{"formula": "amorphous InGaZnO4 (cooled at 270 K/ps)", "case": "O atom (bonded to 1 In and 2 Ga; 3.22 Å from the defect) at an O vacancy holding two H (charge 0; as two H on metals; the missing O was bonded to 3 Zn; nearest metals Zn at 1.6 Å, Zn at 2.1 Å, Zn at 2.3 Å, Zn at 3.1 Å and In at 3.7 Å)", "xc": "DFT (r2SCAN)", "remark": "such values missed their lab check; a learned potential made the glass", "¹⁷O quadrupolar coupling constant C_Q [MHz]": 5.02, "asymmetry parameter η of the electric field gradient tensor": 0.56}